Calculated properties

SevenNet-0 (machine-learned potential) predicts that CoCuAl2 intermetallic (space group P4/mmm, no. 123) has a formation energy of -0.44 eV per atom.